Simulation summary

Ta4Nb2RhSe2 (I4/mmm), (001) surface
functional: rev-vdW-DF2
workfunction: 4.03 eV

Ag1 Ra6 S5 (Cmcm, orthorhombic), (111)-oriented surface
functional: r²SCAN+rVV10
workfunction: 1.79 eV

Bi1 Pb1 (Cmcm, orthorhombic), (061)-oriented surface
functional: optB86b-vdW
workfunction: 4.06 eV

Cu3Au-type MgPt₃, (221)-oriented surface
functional: DFT (PBEsol)
workfunction: 4.73 eV